Computed values

Au2ZrOSe4 in P1
functional: r2SCAN+rVV10
volume: 23.9 Å³/atom